We ran MS0 on BaCuSF (P4/nmm) (remark: doubtful: it includes the strain energy of another functional's geometry) and found that its energy of formation is -2.12 eV per atom.

We ran HSE06 on the AgAuZrHf(110) surface (P4mm) (4.9 Å film) (remark: doubtful: it includes the strain energy of another functional's geometry) and found that its surface energy is 1.59 J/m².

We ran r2SCAN on the Pd3V2(001) surface (Cmcm) (8.7 Å film) and found that its mean distance to the nearest neighbour is 2.488 Å, its distance between the film's outermost nuclei is 6.748 Å and its shortest distance between two atoms is 2.355 Å.

We ran PBEsol on Al5NAs4 (Cm) and found that its mean electron mass is 0.12 electron masses.

When Y5CS5 (C2/m) is calculated with PBEsol, the density of states within about 0.4 eV of the Fermi level is 0.193 states/eV per atom.

We ran SevenNet-0 (machine-learned potential) on neutral V_O (4-fold site) in Ti4BaO6 (P4/mmm) (33-atom cell, from the pure elements) and found that its defect formation energy is 5.52 eV.

We ran HSE06 on neutral V_Au (next to 4 In and 2 Sb) in In3Au4Sb (I4/mmm) (32-atom cell, from the pure elements) (remark: doubtful: it includes the strain energy of another functional's geometry) and found that its defect formation energy is 0.30 eV.

When a (110) thin film of AlCo2Ir (about 7 Å thick, with Ag for the outermost Al) is calculated with PBEsol+DMFT, the theoretical band gap is 0.00 eV.

We ran LAK on neutral Ga_Cu in chalcopyrite GaCuSe2 (I-42d) (32-atom cell, from the pure elements) (remark: doubtful: it includes the strain energy of another functional's geometry) and found that its defect formation energy is 2.79 eV.

When a neutral vanadium-on-zinc antisite defect in AlVZnO4 (Imma) (28-atom cell, from the pure elements) is calculated with AM05 (remark: doubtful: it includes the strain energy of another functional's geometry), the defect formation energy is 0.09 eV.

We ran r2SCAN on AlZn2AgS4 (I-42m) and found that its elastic constant C33 is 97.93 GPa, its elastic constant C44 is 39.19 GPa, its Poisson's ratio (Hill average) is 0.333, its longitudinal speed of sound in a polycrystal is 5.326 km/s, its transverse speed of sound in a polycrystal is 2.665 km/s and its elastic Debye temperature is 326.0 K.

We ran HSE06 on Li2SnS2Se (Cmc21) and found that its mean electron mass is 0.46 electron masses.